Simulation summary

WC run on TaYN2O (space group Ima2) finished: reciprocal of the direction-averaged inverse hole effective mass = 1.596 m₀
mBJ run on Al2BP3 (space group I-4m2) finished: reciprocal of the direction-averaged inverse hole effective mass = 0.405 m₀
GGA-PBEsol run on CaBa2F6 (space group Immm) (remark: doubtful) finished: reciprocal of the direction-averaged inverse hole effective mass = 3.939 m₀
r²SCAN run on NbAg2LiSe2S2 (space group P2) finished: reciprocal of the direction-averaged inverse hole effective mass = 0.796 m₀, highest zone-center phonon frequency of the computed cell = 434.0 1/cm, enthalpy of mixing ΔH_mix from the P-42m end members LiAg2NbSe4 and LiAg2NbS4 = -2.728 meV atom⁻¹
r²SCAN run on Nb3HfO6 (space group R-3) finished: reciprocal of the direction-averaged inverse hole effective mass = 2.867 m₀
GGA-PBEsol run on BiAcNa2Se4 (space group P2/m) finished: reciprocal of the direction-averaged inverse hole effective mass = 0.479 m₀, Voigt–Reuss–Hill shear modulus = 19.94 GPa, E_Hill = 50.24 GPa, Poisson's ratio (Voigt–Reuss–Hill average) = 0.260, isotropic aggregate V_P = 3.224 km/s
AM05 run on TaLa2NaS4O2 (space group P1) finished: reciprocal of the direction-averaged inverse hole effective mass = 0.825 m₀
GGA-PBEsol run on AuKBr2 (space group P63/mmc) (remark: doubtful) finished: reciprocal of the direction-averaged inverse hole effective mass = 1.594 m₀